Calculated properties

We ran r2SCAN+rVV10 on LiMg₃Pd₂AgSn₃ (P3m1) and found that its least plasma energy over polarisations is 4.77 eV, its ratio of the second-greatest to the greatest of the three principal plasma energies is 1, its share of sunlight that a flat surface absorbs is 29 %, its transmittance of daylight through a film 10 nm thick is 74 %, its plasmonic quality −ε1/ε2 at 633 nm is 2.56 and its reflectance at 633 nm is 78 %.
When Pd₅SnGe₂ (I4/mcm) (wavelength: 1240, thickness: 10) is calculated with r²SCAN, the least plasma energy over polarisations is 3.95 eV, the ratio of the second-greatest to the greatest of the three principal plasma energies is 0.80, the reflectance at 1240 nm is 66 %, the plasmonic quality −ε1/ε2 at 1240 nm is 0.18, the lightness L* is 80 and the redness a* is -1.
We ran PBEsol on Pd₂Cu₅Be₅ (P4/nmm) (wavelength: 532, thickness: 10) and found that its least plasma energy over polarisations is 7.30 eV, its ratio of the second-greatest to the greatest of the three principal plasma energies is 1, its reflectance at 532 nm is 75 %, its plasmonic quality −ε1/ε2 at 532 nm is 1.85, its lightness L* is 91 and its redness a* is 1.
When LaCI (C2/m) is calculated with r²SCAN, the least plasma energy over polarisations is 0.22 eV, the ratio of the second-greatest to the greatest of the three principal plasma energies is 0.62, the share of sunlight that a flat surface absorbs is 65 %, the transmittance of daylight through a film 10 nm thick is 83 %, the plasmonic quality −ε1/ε2 at 633 nm is 0.00 and the reflectance at 633 nm is 27 %.
We ran r²SCAN on CaNd₂B₁₅H₂ (I4/mmm) and found that its least plasma energy over polarisations is 0.55 eV, its ratio of the second-greatest to the greatest of the three principal plasma energies is 1, its share of sunlight that a flat surface absorbs is 49 %, its transmittance of daylight through a film 10 nm thick is 85 %, its plasmonic quality −ε1/ε2 at 633 nm is 0.00 and its reflectance at 633 nm is 6 %.
We ran r²SCAN on Sr2La3B24H4 (I4/mmm) and found that its least plasma energy over polarisations is 0.40 eV, its ratio of the second-greatest to the greatest of the three principal plasma energies is 1, its share of sunlight that a flat surface absorbs is 54 %, its transmittance of daylight through a film 10 nm thick is 75 %, its plasmonic quality −ε1/ε2 at 633 nm is 0.00 and its reflectance at 633 nm is 12 %.
We ran r²SCAN on BiScGaO₄ (R-3m) and found that its least plasma energy over polarisations is 0.00 eV, its ratio of the second-greatest to the greatest of the three principal plasma energies is 1, its share of sunlight that a flat surface absorbs is 62 %, its transmittance of daylight through a film 10 nm thick is 75 %, its plasmonic quality −ε1/ε2 at 633 nm is 0.00 and its reflectance at 633 nm is 13 %.
When CaTi3N4 (P63/mmc) is calculated with r²SCAN, the least plasma energy over polarisations is 3.31 eV, the share of sunlight that a flat surface absorbs is 49 %, the transmittance of daylight through a film 200 nm thick is 2 %, the reflectance at 555 nm is 17 % and the contrast of the reflectance between polarisations at 555 nm is 1 points.
When Sr₃LaNi₄H₁₂ (Im-3m) is calculated with r²SCAN, the least plasma energy over polarisations is 4.19 eV, the ratio of the second-greatest to the greatest of the three principal plasma energies is 1, the share of sunlight that a flat surface absorbs is 57 %, the transmittance of daylight through a film 200 nm thick is 0.00 %, the plasmonic quality −ε1/ε2 at 555 nm is 0.00 and the reflectance at 555 nm is 30 %.
We ran r2SCAN+rVV10 on LiMg₄Cu₄Ge₄ (Pmm2) and found that its least plasma energy over polarisations is 3.43 eV, its ratio of the second-greatest to the greatest of the three principal plasma energies is 0.99 and its share of sunlight that a flat surface absorbs is 43 %.
We ran r²SCAN on Ca13Zr2Ir2 (I4/mmm) (wavelength: 633, thickness: 10) and found that its least plasma energy over polarisations is 1.22 eV, its ratio of the second-greatest to the greatest of the three principal plasma energies is 1, its reflectance at 633 nm is 61 %, its plasmonic quality −ε1/ε2 at 633 nm is 0.95, its lightness L* is 79 and its redness a* is -1.
When Ba₇Bi₈O₂₄ (P-4m2) is calculated with r²SCAN, the least plasma energy over polarisations is 3.52 eV, the ratio of the second-greatest to the greatest of the three principal plasma energies is 0.97, the share of sunlight that a flat surface absorbs is 56 %, the transmittance of daylight through a film 10 nm thick is 87 %, the plasmonic quality −ε1/ε2 at 633 nm is 0.00 and the reflectance at 633 nm is 3 %.
When MgZr₂N₃ (Immm) is calculated with r2SCAN+rVV10, the least plasma energy over polarisations is 4.26 eV, the ratio of the second-greatest to the greatest of the three principal plasma energies is 0.88, the share of sunlight that a flat surface absorbs is 49 %, the transmittance of daylight through a film 10 nm thick is 73 %, the plasmonic quality −ε1/ε2 at 1064 nm is 6.17 and the reflectance at 1064 nm is 87 %.
We ran r²SCAN on W₄MoReO₁₆F₂ (C2/m) and found that its least plasma energy over polarisations is 2.48 eV, its ratio of the second-greatest to the greatest of the three principal plasma energies is 0.99, its share of sunlight that a flat surface absorbs is 54 %, its transmittance of daylight through a film 200 nm thick is 11 %, its plasmonic quality −ε1/ε2 at 555 nm is 0.00 and its reflectance at 555 nm is 9 %.
We ran PBEsol on LiSc3O3N (Pm-3m) (wavelength: 633, thickness: 10) and found that its least plasma energy over polarisations is 4.49 eV, its ratio of the second-greatest to the greatest of the three principal plasma energies is 1, its width of the clear window above the lowest plasmon is 1.48 eV, its reflectance at 633 nm is 37 %, its plasmonic quality −ε1/ε2 at 633 nm is 0.57 and its lightness L* is 46.
When CuZnSe₂ (P-4m2) is calculated with r²SCAN, the least plasma energy over polarisations is 0.48 eV, the ratio of the second-greatest to the greatest of the three principal plasma energies is 1, the share of sunlight that a flat surface absorbs is 57 %, the transmittance of daylight through a film 10 nm thick is 90 %, the plasmonic quality −ε1/ε2 at 633 nm is 0.00 and the reflectance at 633 nm is 13 %.
When YAl₂C₂ (P-3m1) is calculated with r²SCAN, the least plasma energy over polarisations is 1.37 eV, the ratio of the second-greatest to the greatest of the three principal plasma energies is 1, the share of sunlight that a flat surface absorbs is 50 %, the transmittance of daylight through a film 200 nm thick is 0.00 %, the plasmonic quality −ε1/ε2 at 555 nm is 0.00 and the reflectance at 555 nm is 19 %.
We ran r2SCAN+rVV10 on Li₈Cu₃ZnGe₄ (P-43m) and found that its least plasma energy over polarisations is 5.92 eV, its ratio of the second-greatest to the greatest of the three principal plasma energies is 1, its share of sunlight that a flat surface absorbs is 34 %, its transmittance of daylight through a film 10 nm thick is 87 %, its plasmonic quality −ε1/ε2 at 633 nm is 2.39 and its reflectance at 633 nm is 71 %.
When Fe₃Al₄Ti₉N₁₆ (P3m1) (wavelength: 555, thickness: 200) is calculated with r²SCAN, the least plasma energy over polarisations is 0.01 eV, the ratio of the second-greatest to the greatest of the three principal plasma energies is 0.85, the reflectance at 555 nm is 25 %, the plasmonic quality −ε1/ε2 at 555 nm is 0.00, the lightness L* is 58 and the redness a* is 8.
We ran PBEsol on NaSc₂ZrO₂N₂ (R-3m) (wavelength: 633, thickness: 10) and found that its least plasma energy over polarisations is 0.35 eV, its ratio of the second-greatest to the greatest of the three principal plasma energies is 1, its width of the clear window above the lowest plasmon is 0.13 eV, its reflectance at 633 nm is 33 %, its plasmonic quality −ε1/ε2 at 633 nm is 0.00 and its lightness L* is 62.
We ran r²SCAN on CuNi₈F₂₄ (Pmmm) (wavelength: 555, thickness: 200) and found that its least plasma energy over polarisations is 1.87 eV, its ratio of the second-greatest to the greatest of the three principal plasma energies is 0.97, its reflectance at 555 nm is 6 %, its plasmonic quality −ε1/ε2 at 555 nm is 0.00, its lightness L* is 34 and its redness a* is 23.
We ran r2SCAN+rVV10 on Mg₄Cu₃ZnGe₄ (P-43m) and found that its least plasma energy over polarisations is 6.12 eV, its ratio of the second-greatest to the greatest of the three principal plasma energies is 1 and its share of sunlight that a flat surface absorbs is 38 %.
We ran r²SCAN on BaN₄ (Pnma) and found that its least plasma energy over polarisations is 1.45 eV, its ratio of the second-greatest to the greatest of the three principal plasma energies is 0.61, its share of sunlight that a flat surface absorbs is 43 %, its transmittance of daylight through a film 10 nm thick is 75 %, its plasmonic quality −ε1/ε2 at 532 nm is 1.55 and its reflectance at 532 nm is 61 %.
We ran r²SCAN on rutile WO2 (P42/mnm) and found that its least plasma energy over polarisations is 3.24 eV, its ratio of the second-greatest to the greatest of the three principal plasma energies is 0.57, its share of sunlight that a flat surface absorbs is 37 % and its transmittance of daylight through a film 20 nm thick is 24 %.
When Cu₅S₂Cl₃ (Cm) is calculated with r²SCAN, the least plasma energy over polarisations is 1.31 eV, the ratio of the second-greatest to the greatest of the three principal plasma energies is 0.76, the share of sunlight that a flat surface absorbs is 68 %, the transmittance of daylight through a film 200 nm thick is 14 %, the plasmonic quality −ε1/ε2 at 555 nm is 0.00 and the reflectance at 555 nm is 7 %.
We ran r²SCAN on Sc₂Hf₅N₈ (Immm) and found that its least plasma energy over polarisations is 5.06 eV, its ratio of the second-greatest to the greatest of the three principal plasma energies is 1, its share of sunlight that a flat surface absorbs is 51 %, its transmittance of daylight through a film 10 nm thick is 85 %, its plasmonic quality −ε1/ε2 at 633 nm is 0.00 and its reflectance at 633 nm is 15 %.
We ran r²SCAN on Co₅Ga₈ (P4/mmm) (wavelength: 555, thickness: 10) and found that its least plasma energy over polarisations is 1.50 eV, its ratio of the second-greatest to the greatest of the three principal plasma energies is 1, its reflectance at 555 nm is 38 %, its plasmonic quality −ε1/ε2 at 555 nm is 0.00, its lightness L* is 69 and its redness a* is 4.
We ran r²SCAN on L12 Cu₃Al and found that its least plasma energy over polarisations is 9.02 eV, its ratio of the second-greatest to the greatest of the three principal plasma energies is 1, its plasmonic quality −ε1/ε2 at 633 nm is 5.17, its reflectance at 633 nm is 89 % and its contrast of the reflectance between polarisations at 633 nm is 0 points.
We ran r²SCAN on Si₁₃C₁₄P (R3) and found that its least plasma energy over polarisations is 3.18 eV, its ratio of the second-greatest to the greatest of the three principal plasma energies is 1, its share of sunlight that a flat surface absorbs is 70 %, its transmittance of daylight through a film 10 nm thick is 92 %, its plasmonic quality −ε1/ε2 at 633 nm is 0.00 and its reflectance at 633 nm is 12 %.
We ran PBEsol on BSb₃N (P321) (wavelength: 633, thickness: 10) and found that its least plasma energy over polarisations is 0.05 eV, its ratio of the second-greatest to the greatest of the three principal plasma energies is 1, its width of the clear window above the lowest plasmon is 0.00 eV, its reflectance at 633 nm is 85 %, its plasmonic quality −ε1/ε2 at 633 nm is 2.04 and its lightness L* is 92.
We ran r²SCAN on Rb₄O (I4/mmm) and found that its least plasma energy over polarisations is 2.41 eV, its ratio of the second-greatest to the greatest of the three principal plasma energies is 1, its share of sunlight that a flat surface absorbs is 53 %, its transmittance of daylight through a film 10 nm thick is 90 %, its plasmonic quality −ε1/ε2 at 633 nm is 0.54 and its reflectance at 633 nm is 36 %.
We ran r²SCAN on NaCuMn₄Te₆ (Cm) (wavelength: 633, thickness: 10) and found that its least plasma energy over polarisations is 1.38 eV, its ratio of the second-greatest to the greatest of the three principal plasma energies is 0.95, its reflectance at 633 nm is 14 %, its plasmonic quality −ε1/ε2 at 633 nm is 0.00, its lightness L* is 50 and its redness a* is -5.